Calculated properties

the aqueous cleavage of the P-O bond of [PH(O)2-OCH2CH3]⁻ by acid hydrolysis with H3O⁺, 3 further explicit waters, etchant at 1 mol/L, direct path with no adduct / PBE0-D3(BJ)/SMD//B3LYP-D4 (remark: this method missed its lab check; the change with temperature is unreliable) / per-bond log10 TST rate (rate in s⁻¹) for 1 M etchant at T = 80 °C -4.2 / per-bond log10 TST rate (rate in s⁻¹) for 1 M etchant at T = 160 °C -2.8
Al(CH3)3 adsorbed on the (110) facet of Al3Ti with Al as the terminating layer / r2SCAN+rVV10//rev-vdW-DF2 (remark: the same calculation in rev-vdW-DF2 missed its lab check on binding energies; some starts fell apart, so it may be short-lived) / Gibbs adsorption energy within the harmonic approximation at 200 °C and 10 Pa 0.27 eV / Gibbs adsorption energy within the harmonic approximation at 300 °C and 10 Pa 0.55 eV / Gibbs adsorption energy within the harmonic approximation at 400 °C and 10 Pa 0.83 eV
α-cristobalite SiO2(101) surface with 4.9 single silanol groups per nm², band of the antisymmetric C-H stretch of CH3 bonded to N (the highest in wavenumber of 3 such; one mode per cell) at the reacting site after the step O-H* + Hf(NEtMe)4 → O-Hf(NEtMe)3* + HNEtMe, 1.6 nm² surface cell / r2SCAN+rVV10 (remark: such values missed their lab check in r2SCAN+rVV10; the product may have lower forms) / ω_harm 3126 cm⁻¹ / anharmonic frequency (Morse estimate) 2993 cm⁻¹ / harmonic frequency with H replaced by D 2309 cm⁻¹
(Al, Ta)-codoped t-HfO2 (P42/nmc) with dopants on 6.25% and 6.25% of cation sites, respectively, epitaxial constraint: polar phase (001), biaxial strain +2%, orientation of lowest energy for this phase, 1 SQS, Hf28Al2Ta2O64 / r2SCAN+rVV10 (remark: the tetragonal cell is distorted, and is tetragonal only on average) / Bader charge of Al (average) 2.59 e / Bader charge of Hf (average) 2.73 e / Bader charge of Ta (average) 3.04 e / Bader charge of O (average) -1.37 e
amorphous HfO2 with 6.7 OH per 100 Å² of surface, reaction O-H* + Hf(NMe2)4 → O-Hf(NMe2)3* + HNMe2 (Hf(NMe2)4 = tetrakis(dimethylamido)hafnium) at a full inhibitor layer of pivalic acid (bound by tBuCOOH + OH* → C5H9O2* + H2O; 3.3 per nm²), less one molecule per cell,, surface cell area 1.19 nm² / optB88-vdW//r2SCAN+rVV10 (remark: not checked against measurements; one patch of a glass that a learned potential made) / TS energy relative to separated reactants -0.50 eV / reaction barrier from the adsorbed state 0.85 eV / increase in TS energy caused by the inhibitor, relative to the uninhibited surface, each at its best site 1.51 eV / reaction energy from the separated reactants to the adsorbed products -0.88 eV / energy of the separated products relative to the separated reactants -1.03 eV
Hf0.5Zr0.5O2 (polar orthorhombic Pca2₁) doped with Al on 6.25% of the cation sublattice and charge-balanced by vacancies on 1.56% of O sites, (001) film, -1% biaxial strain, Hf15Zr15Al2O63 SQS cell, homogeneous polarization switching via the tetragonal phase / r2SCAN+rVV10 (remark: this method missed its lab check; the tetragonal structure is distorted; real films switch at far lower fields) / intrinsic coercive field from the maximum slope of the switching path, forward 8.8 MV/cm / homogeneous-switching coercive field from the path's steepest slope, backward 6.4 MV/cm
antipolar orthorhombic (Pbca) HfO2 with Al on 6.25% of the cation sites and F on 3.12% of the anion sites, stress-free, one quasi-random Hf30Al2O62F2 cell / DFT (LDA) (remark: not checked against measurements) / min(a_pc, b_pc, c_pc) 4.937 angstrom / b_pc (a_pc ≤ b_pc ≤ c_pc) 4.994 angstrom / longest pseudocubic lattice constant 5.145 angstrom
(2×1)-reconstructed Si(100) surface with each dimer atom capped by a single H, band of the symmetric B-Cl stretch of Cl bonded to B (mixed with the motion of the slab's own bonds; Si-B stretch of B bonded to two Cl and Si; one mode per cell) at the reacting site after the step Si-H* + BCl3 → Si-BCl2* + HCl, 1.2 nm² surface cell / DFT-PBEsol (remark: not checked against measurements; the product may have lower forms; less sure, as it couples to atoms that were held) / surface-normal component of the infrared intensity per cell 2.6 km/mol
amorphous indium-gallium oxide (1:5 In:Ga), Ga atom (bonded to 6 O at 1.92 to 2.06 Å), defect-free, melt-quenched sample 2 / LAK on r2SCAN geometries (remark: such values missed their lab check; a learned potential made the glass) / NQCC C_Q for Ga-71 10.3 MHz
gaseous CH2BrI⁻, doublet, in loosely held pieces, anion of: bromoiodomethane / ωB97X-D3(BJ) / E_ZPE 0.621 eV / harmonic wavenumber of the highest-frequency mode 3364 cm⁻¹
anatase TiO2, complex of an O-site vacancy and Ti-site Al (V_O–Al_Ti), charge +2, spin 1/2, about C1 symmetry, nucleus: Al with 5 O at 1.77 to 1.86 Å, part of the defect, 5.69 Å from the atom with the most spin / r2SCAN on HSE06 geometries (remark: the defect's images may have set the spin's place; the isotropic part lacks core polarization) / isotropic ²⁷Al HFCC -0.19 MHz / axial part b of the aluminum-27 hyperfine interaction (A∥ = A_iso + 2b) 0.08 MHz
bare Mo(110) slab, surface Mo atom (bonded to H and 10 Mo, and to C and Mo of the adsorbate; 0.1 Å above the adsorbate-free surface's top heavy atom; one of 2 alike) beside reacted Mo(C6H6)2 (split into C12H11Mo (on Mo) and H (on Mo)), surface coverage 0.89 nm⁻² / r2SCAN+rVV10 (remark: other products may be lower) / bond distance R(Mo–H) 1.89 angstrom / shortest Mo-Mo bond distance 2.63 angstrom / longest Mo–Mo bond length 3.36 angstrom / interatomic distance of the Mo-C bond (substrate to adsorbate) 2.63 angstrom / Mo–Mo bond length to the adsorbate 2.81 angstrom
bare (100) face of TiN, inhibitor layer of chlorotrimethylsilane (bound by SiMe3Cl → SiC3H9* + Cl*), surface cell area 1.78 nm² / rev-vdW-DF2//r2SCAN+rVV10 (remark: r2SCAN+rVV10 missed its lab check on layers' densities and losses; its electronic state is in doubt) / θ_sat, until sites run out or further molecules gain over 0.5 eV less than the first 2.2 molecules per nm²
a-SiCN:H (39 at.% H, Si36N22C28H54), reaction Si-C + HF → Si-F + H-C of one molecule with one Si-C bond, one typical bond, r = 1.89 Å, θ(Si–C–X) = 107°/110°/115°, nearest neighbors of attacked Si: 3 N and 1 C, of leaving C: 2 H and 2 Si / PBE0-D3(BJ) on r2SCAN+rVV10 geometries (remark: the glass is a bond-switching model) / computed zone-center band gap of the bare supercell before adding the molecule 5.46 eV / computed E_g(Γ) of the cell in the reactant complex 5.48 eV / computed Γ-point band gap of the cell at the transition state 5.24 eV / computed supercell band gap at Γ in the product state 5.45 eV
polar orthorhombic (Pca21) HfO2 with Gd on 3.12% of the cation sites, Sc on 3.12% of the cation sites and compensating vacancies on 1.56% of the O sites, stress-free, one quasi-random Hf30GdScO63 cell, single domain, axis 1 the long one and 3 along the polarization as counted from fluorite / DFT-r2SCAN (remark: not checked against measurements) / elastic modulus C11 369 GPa / elastic modulus C22 398 GPa / elastic modulus C33 399 GPa / elastic modulus C23 132 GPa / elastic modulus C13 111 GPa / elastic modulus C12 144 GPa
the gas-phase dissociative ionization e⁻ + ZrCl2(OMe)2 → ZrCl(OMe)2 + Cl⁺ + 2 e⁻ / r2SCAN-D4//ωB97X-D3(BJ) (remark: not checked against measurements) / thermochemical onset at 0 K 18.13 eV
reactant complex of the gas-phase reaction HfCpCl3 + HOSiH2OSiH2OH → Hf(OSiH2OSiH2OH)Cl3 + CpH, singlet; path: direct proton transfer from the second OH; second reactant: a molecular model of a pair of neighbouring silanols; surface modeled: silica / ωB97M-V//ωB97X-D3(BJ) (remark: not checked against measurements) / relative enthalpy at 298 K (vs. separated reactants) -96.1 kJ/mol
gaseous GeHFCl2⁺, doublet, cation of: dichlorofluorogermane / ωB97X-D3(BJ) / Hirshfeld spin population on the F atom 0.00 / Hirshfeld spin population per Cl atom 0.50
reaction Ru(cyclo[CCHCHCHCHCH])(tmm)* → Ru(tmm)* + cyclo[CCHCHCHCHCH]* on Ru(0001), tmm: trimethylenemethane / optB88-vdW//rev-vdW-DF2 (remark: this method puts whole depositions too far uphill) / reaction energy at infinite separation of the adsorbed species 0.59 eV
(2×2) N-adatom reconstruction of GaN(0001) (otherwise H-covered), reaction SiH3* + H* → SiH4(g) (recombinative desorption) at an adatom and the nearest rest atom (N-SiH3 and Ga-H), 1.05 nm² supercell / ωB97M-V//r2SCAN+rVV10 (remark: not checked against measurements) / reaction energy to the separated products 3.72 eV / reaction energy to the adsorbed products, before desorption 3.16 eV / energy of desorption of the gaseous product 0.55 eV
InGaZnO4 (amorphous), 12 non-hydroxyl O atoms (those within 4 Å of the defect) at interstitial H (charge -1; as a hydroxyl; nearest metals Zn at 2.4 Å, Ga at 2.4 Å, Zn at 2.5 Å, In at 2.7 Å and In at 2.8 Å) / DFT-r2SCAN (remark: not checked against measurements; a learned potential made the glass; metals trap two of the electrons, and in HSE06 such forms are almost never as stable as charge +1; without the cell's charged background, about 0.2 eV higher per unit of positive charge) / mean O 1s binding energy shift in the initial-state approximation, relative to the same atoms without the defect -0.04 eV
the gas-phase reaction WCl5 + C6H5OH → W(OC6H5)Cl4 + HCl, second reactant: a molecular model of a phenolic hydroxyl; surface modeled: an oxidised carbon mask, or a resist / ωB97M-V//ωB97X-D3(BJ) (remark: not checked against measurements; strong spin-orbit coupling is left out) / enthalpy of the doublet transition state relative to the separated reactants at 298 K 2.4 kJ/mol
In2O3 (amorphous), O atom (neighbours In at 2.12 Å (which has 5 O), In at 2.15 Å (6 O), In at 2.19 Å (5 O), In at 2.20 Å (5 O)), defect-free, melt-quenched sample 4, broadened by 1 eV, energy scale aligned to the experimental peak of ZnO / r2SCAN with a full core hole (remark: such values missed their lab check; a learned potential made the glass) / O K-edge absorption threshold (taken at a cross-section of 0.25 Mb) 531.86 eV / spectral centroid E_c of the oxygen K-edge absorption in the range 528 to 548 eV 538.56 eV / X-ray absorption peak energy E_p (O K edge, 1st of 3 peaks) 533.6 eV / O K-edge absorption peak energy (2nd of 3 peaks) 536.0 eV / energy of the 3rd of 3 absorption maxima at the oxygen K edge 539.0 eV
LaF3(0001) facet, reaction La(acac)* + F* + Hacac(g) → La(acac)2* + HF(g) at a top La atom (originally bonded to 9 F), 1.33 nm² supercell / ωB97M-V//r2SCAN+rVV10 (remark: not checked against measurements; a state may be metastable) / energy change on ligand uptake -0.02 eV